Simulation summary

Within r²SCAN+U, Na5Cu3HAs4O16 (P-1) is found to have a formation energy of -1.58 eV/atom.
GeCl (R-3m, No. 166) was studied in r²SCAN+D4, where its formation energy equals -0.67 eV/atom.
Within vdW-DF-cx, Ga2Te3 (Cc, No. 9) is found to have a formation energy of -0.27 eV/atom. Experiment gives Ga2Te3 (F-43m) a formation enthalpy of -199 kJ/mol (298 K, calorimetry).
Al6WO12 (R-3) was studied in r2SCAN, where its formation energy equals -2.96 eV/atom.